At the PBEsol on HSE06 geometries level, the N–Ge complex (N_C–Ge_C) in cubic diamond (C) (charge 0, spin 1/2, about Cs symmetry, nucleus: C with 4 C at 1.53 to 1.55 Å, 2.34 Å from the atom with the most spin, mean of 2 alike) shows an isotropic ¹³C hyperfine coupling constant of 38.6 MHz, a ¹³C anisotropic hyperfine parameter b (A∥ = a + 2b) of 3.03 MHz and a net spin within the atom's Voronoi cell of 0.032 electrons.

According to PBEsol on HSE06 geometries, the Ge–Be complex (Ge_Si–Be_Si) in 4H-SiC (4H polytype, charge -1, spin 1/2, on the hexagonal site of Si and the hexagonal site of Si, about C1 symmetry, nucleus: C with 4 Si at 1.88 to 1.90 Å, 2.97 Å from the atom with the most spin, mean of 2 alike) has an isotropic ¹³C hyperfine coupling constant of 7.25 MHz, a ¹³C anisotropic hyperfine parameter b (A∥ = a + 2b) of 4.10 MHz and a net spin within the atom's Voronoi cell of 0.038 electrons.